formula, space group, system, method, remark, result
Ni2PtF8, -, "(001) film, about 8 Å thick (on the ordered crystal's own axes), with Cl for the outermost F", hybrid DFT (HSE06), -, ionization potential (IP) 8.42 eV
BaSn2Te3(11-20) surface, P-3m1, 9.2 Å thick layer, DFT (PBEsol), -, surface energy 0.33 J m⁻²
Cs3RbIr2Cl2Br10, Pmm2, -, DFT (r2SCAN), -, ΔHf -1.31 eV per atom
Y4HfTiIr2Si4, I-42m, -, SOGGA, doubtful, magnetic moment 0.00 μB per atom
TaMoSe3Te, Pmm2, -, r2SCAN+rVV10, -, ΔHf -0.69 eV per atom
Sc6AlN7, R-3, -, DFT (LDA), -, calculated HOMO-LUMO gap 0.067 eV
MgHg3Se2Te2, Cmm2, "neutral Hg-on-Mg antisite, 32-atom cell, from the pure elements", DFT (r2SCAN), -, formation energy 2.02 eV
LaCoNiAs2, Cmme, "substitutional Si on the As site (4-fold site), sublattice concentration 1/12", r2SCAN-L, doubtful: it includes the strain energy of another functional's geometry, ΔE_sub 0.26 eV
PbSnTe2, R3m, "(11-20) surface, 4.4 Å film", hybrid DFT (HSE06), -, calculated energy gap 1.30 eV
Hf4Ni4Bi3Sb, Fmm2, -, rVV10, "doubtful: the average over energy may be far from the value at the Fermi level itself, and can even change the other way", density of states within about 0.4 eV of the Fermi energy 0.635 states/eV per atom
Sr2AgGa4Ge3, C222, "substitutional Si on the Ga site (site 2 of 3), sublattice concentration 1/12", DFT (LDA), doubtful: it includes the strain energy of another functional's geometry, ΔE_sub 0.56 eV
Rh2AgZn3(101) surface, P4/mmm, 11.5 Å thick layer, SevenNet-0 (machine-learned potential), -, surface energy 1.58 J m⁻²